With PBEsol, we obtain for the (110) surface plane of Y2Sc2InN5 (space group I4mm) (4.7 Å film) a mean distance to the nearest neighbour of 2.189 Å, a distance between the film's outermost nuclei of 2.435 Å and a shortest distance between two atoms of 2.045 Å.
Calculations on the (001) surface plane of alpha-Fe (7.0 Å film) with PBEsol yield a mean distance to the nearest neighbour of 2.417 Å, a distance between the film's outermost nuclei of 5.596 Å and a shortest distance between two atoms of 2.411 Å.
Calculations on the (001) surface plane of tetragonal rutile VO2 (4.1 Å film) with LDA yield a mean distance to the nearest neighbour of 1.801 Å, a distance between the film's outermost nuclei of 2.636 Å and a shortest distance between two atoms of 1.795 Å.
With PBE+D3(BJ), we obtain for a sheet of TiSnS2Se2 (space group Pm) (3 layers) a mean distance to the nearest neighbour of 2.505 Å, a height between the outermost atoms of 14.86 Å and a mean spacing of the layers of 5.920 Å.
Calculations on the (11-20) surface plane of ordered In0.5Al0.5P0.5Sb0.5 (space group R3m) (6.3 Å film) with PBEsol yield a mean distance to the nearest neighbour of 2.499 Å, a distance between the film's outermost nuclei of 5.175 Å and a shortest distance between two atoms of 2.359 Å.
With PBEsol, we obtain for the (100) surface plane of HfNi2Si2 (space group I4/mmm) (7.4 Å film) a mean distance to the nearest neighbour of 2.335 Å, a distance between the film's outermost nuclei of 6.006 Å and a shortest distance between two atoms of 2.209 Å.
With PBEsol, we obtain for the (001) surface plane of S-MgCuAl2 (7.0 Å film) a mean distance to the nearest neighbour of 2.476 Å, a distance between the film's outermost nuclei of 6.036 Å and a shortest distance between two atoms of 2.409 Å.
With PBE, we obtain for the (010) surface plane of VW3Si8 (space group Immm) (3.9 Å film) a mean distance to the nearest neighbour of 2.501 Å, a distance between the film's outermost nuclei of 2.500 Å and a shortest distance between two atoms of 2.431 Å.
Calculations on the (100) surface plane of ordered In0.4Ga0.2Al0.4Sb (space group Imm2) (9.1 Å film) with PBE yield a mean distance to the nearest neighbour of 2.721 Å, a distance between the film's outermost nuclei of 7.609 Å and a shortest distance between two atoms of 2.674 Å.
Calculations on the (11-20) surface of GaAl3N4 (space group P3m1) (6.3 Å film) with PBEsol yield a mean distance to the nearest neighbour of 1.833 Å, a distance between the film's outermost nuclei of 4.833 Å and a shortest distance between two atoms of 1.786 Å.
With PBE, we obtain for the (0001) surface plane of MgGeO3 ilmenite (13.9 Å film) a mean distance to the nearest neighbour of 1.917 Å, a distance between the film's outermost nuclei of 12.10 Å and a shortest distance between two atoms of 1.866 Å.
With PBEsol, we obtain for the (11-20) surface plane of ordered GaP0.5As0.5 (space group P3m1) (3.9 Å film) a mean distance to the nearest neighbour of 2.326 Å, a distance between the film's outermost nuclei of 2.552 Å and a shortest distance between two atoms of 2.283 Å.
With PBE, we obtain for the (11-20) surface of In4AlN2Sb3 (space group R3m) (6.2 Å film) a mean distance to the nearest neighbour of 2.393 Å, a distance between the film's outermost nuclei of 5.252 Å and a shortest distance between two atoms of 2.108 Å.
With r2SCAN+D3(BJ), we obtain for a sheet of ordered W0.5Mo0.5STe (space group Cm) (2 layers) a mean distance to the nearest neighbour of 2.503 Å, a height between the outermost atoms of 10.59 Å and a mean spacing of the layers of 6.907 Å.
Calculations on the (11-20) surface plane of RuCo3Ni2 (space group P3m1) (3.8 Å film) with PBEsol yield a mean distance to the nearest neighbour of 2.323 Å, a distance between the film's outermost nuclei of 2.470 Å and a shortest distance between two atoms of 2.250 Å.
With PBEsol, we obtain for the (010) surface of GaNbO4 (space group Cmmm) (6.7 Å film) a mean distance to the nearest neighbour of 1.924 Å, a distance between the film's outermost nuclei of 6.077 Å and a shortest distance between two atoms of 1.889 Å.
Calculations on a sheet of PdTiMoS6 (space group Cm) (3 layers) with PBE+D3(BJ) yield a mean distance to the nearest neighbour of 2.380 Å, a height between the outermost atoms of 14.82 Å and a mean spacing of the layers of 5.595 Å.
With PBE+D3(BJ), we obtain for a sheet of tetragonal BaSnF4 (2 layers) a mean distance to the nearest neighbour of 2.343 Å, a height between the outermost atoms of 19.06 Å and a mean spacing of the layers of 10.84 Å.
With PBEsol, we obtain for the (001) surface plane of SrCaSi (space group Pnma) (13.5 Å film) a mean distance to the nearest neighbour of 3.032 Å, a distance between the film's outermost nuclei of 12.09 Å and a shortest distance between two atoms of 2.951 Å.
Calculations on the (111) surface plane of TaRu3 (space group Pm-3m) (4.5 Å film) with PBEsol yield a mean distance to the nearest neighbour of 2.559 Å, a distance between the film's outermost nuclei of 2.064 Å and a shortest distance between two atoms of 2.559 Å.
With PBE, we obtain for the (110) surface plane of CsKTe3 (space group Cmc2_1) (13.9 Å film) a mean distance to the nearest neighbour of 3.170 Å, a distance between the film's outermost nuclei of 13.14 Å and a shortest distance between two atoms of 2.789 Å.
With PBE, we obtain for the (100) surface plane of Pb2Be2MgS5 (space group C2/m) (12.9 Å film) a mean distance to the nearest neighbour of 2.291 Å, a distance between the film's outermost nuclei of 11.18 Å and a shortest distance between two atoms of 1.982 Å.
With PBE, we obtain for the (010) surface plane of CoAs (space group Pnma) (5.2 Å film) a mean distance to the nearest neighbour of 2.268 Å, a distance between the film's outermost nuclei of 3.601 Å and a shortest distance between two atoms of 2.245 Å.
Calculations on the (010) surface plane of BaN2 (space group C2/c) (6.5 Å film) with r2SCAN yield a mean distance to the nearest neighbour of 1.698 Å, a distance between the film's outermost nuclei of 5.184 Å and a shortest distance between two atoms of 1.195 Å.